[GGA-PBEsol] TlPbCsCl6 (space group P312): volume per atom = 37 A^3/atom
[MEAM (force field)] NiCo2Fe6Mn6 (space group Cm): volume per atom = 12 A^3/atom